Calculated properties

PBE predicts that Ir2PtNiSi4 [Pm] has a unit-cell parameter a of 5.416 angstrom, a b lattice parameter of 3.499 angstrom, a unit-cell parameter c of 6.012 angstrom, a D_calc of 10.94 g/cm^3, a mean nearest-neighbor separation of 2.394 angstrom and a lattice parameter β (conventional cell) of 90.17 deg.
PBE predicts that germanium selenide (GeSe) [P6_3mc, hexagonal] (remark: doubtful: it includes the strain energy of another functional's geometry) has an energy difference ΔE vs. the rock salt (B1) structure of 90.53 meV per atom.
PET-OMAD-S (machine-learned potential) predicts that RbYAl8 intermetallic [C2/m, monoclinic] has a minimum optical phonon frequency ω_min at the Γ point (imaginary modes negative) of 73.72 cm⁻¹.
PBEsol gives cesium sodium lead bromide (CsNaPb2Br6) [P4/mmm, tetragonal] a calculated E_g^dir of 1.468 eV.